First-principles data

PBE+D3(BJ) predicts that CdCl2-type Cl2Ni (space group R-3m) ((0001) plane strained biaxially by -1%) (remark: without LO-TO splitting) has a highest phonon wavenumber at q = 0 (without LO–TO splitting) of 264 1/cm. PBEsol predicts that Ag2Y (space group P6/mmm) (remark: without LO-TO splitting) has a highest phonon wavenumber at q = 0 (without LO–TO splitting) of 171 1/cm. PET-OMAD-S (machine-learned potential) predicts that Zr3Si3N8 (space group R3) (remark: without LO-TO splitting) has a highest phonon wavenumber at q = 0 (without LO–TO splitting) of 887 1/cm. PET-OMat-S (machine-learned potential) predicts that AuGaSeTe (space group I2_12_12_1) (remark: without LO-TO splitting) has a highest phonon wavenumber at q = 0 (without LO–TO splitting) of 202 1/cm.